crystal & symmetry & case & theory & remark & specific surface energy [J m⁻²] \\
\hline
Ti2MoPd & P4/mmm, tetragonal & (110) surface & r2SCAN+rVV10 & - & 2.52 \\
Zr3BeP2 & Pnma, orthorhombic & (013) surface & r2SCAN+rVV10 & - & 1.94 \\
Fe2Co2Al & R-3m & (10-17) surface & DFT-r2SCAN & - & 2.63 \\
TiPd5Ge & P4/mmm, tetragonal & (113) surface & DFT-r2SCAN & - & 1.62 \\
Ga3Mo(NO2)4(NO3)16 & P1 & (110) surface & r2SCAN+rVV10 & perhaps lowered by a distortion & 0.19 \\
ordered Zr0.25Ti0.75 & P6_3/mmc, hexagonal & (30-31) surface & DFT-PBEsol & - & 2.00 \\
potassium bisulfide (KSH) & P2_1/m, monoclinic & (110) surface & r2SCAN+rVV10 & - & 0.20 \\
HoMgNi & P-62m & (11-21) surface, no spin & DFT-r2SCAN & - & 1.16 \\
Y2Ni2Cu & Immm & (013) surface, no spin & DFT-r2SCAN & - & 1.31 \\
dysprosium orthoniobate (DyNbO4) & I4_1/a, tetragonal & (112) surface & DFT-r2SCAN & - & 1.21 \\
CuAl3As2Te2 & P-4m2 & (001) surface & DFT-r2SCAN & may be polar & 1.03 \\
CuAu-ordered GaAs0.5P0.5 & - & (113) surface & r2SCAN+rVV10 & - & 1.11 \\
Ta5Mo4Co & P4/mmm & (111) surface & DFT-r2SCAN & - & 2.98 \\
Sn4(C2O4)(PO4)2 & P2_1/c, monoclinic & (104) surface & DFT-r2SCAN & - & 0.39 \\
TlAgCdTe3 & Cm, monoclinic & (111) surface & r2SCAN+rVV10 & - & 0.40 \\
Zr4CoCu & I422, tetragonal & (100) surface & DFT-r2SCAN & - & 1.83 \\
NiRh3Cd2 & R-3m, rhombohedral & (10-14) surface, nonmagnetic calculation & DFT-r2SCAN & - & 1.70 \\
TaNi2 & I4/mmm & (103) surface, no spin & DFT-r2SCAN & - & 2.91 \\
Zr6NiAl2 & P-62m, hexagonal & (10-10) surface, nonmagnetic calculation & DFT-r2SCAN & - & 1.94 \\
Mn6Ni16As7 & Fm-3m, cubic & (110) surface & DFT-r2SCAN & - & 1.49 \\
Cd3UO6 & P2_1/c, monoclinic & (11-1) surface & DFT-r2SCAN & - & 0.94 \\
AgIn2AsS2 & I-4m2, tetragonal & (001) surface & DFT-r2SCAN & may be polar & 0.96 \\
CePd5As & R-3, rhombohedral & (11-20) surface & DFT-r2SCAN & - & 1.26 \\
NaSbTe2 & R-3m, rhombohedral & (10-14) surface & r2SCAN+rVV10 & - & 0.32 \\
Fe3Ni4 & I4/mmm & (001) surface & DFT-r2SCAN & - & 2.38 \\
MgInF5 & C2/c, monoclinic & (001) surface & DFT-r2SCAN & perhaps lowered by a distortion & 0.26 \\
Cu24Al5 & I-43m & (100) surface & DFT-r2SCAN & - & 1.56 \\
Y3Cu11 & Immm & (001) surface & DFT-r2SCAN & - & 1.39 \\
La5Sb4S & R-3m, rhombohedral & (10-17) surface & r2SCAN+rVV10 & - & 0.80 \\
InGa3(NO2)4(NO3)16 & I-4, tetragonal & (001) surface & r2SCAN+rVV10 & may be polar & 0.25 \\
TiTa2N & P4/nmm & (110) surface & DFT-r2SCAN & - & 2.13 \\
LaGaTe2 & Cmcm, orthorhombic & (101) surface & r2SCAN+rVV10 & - & 0.62 \\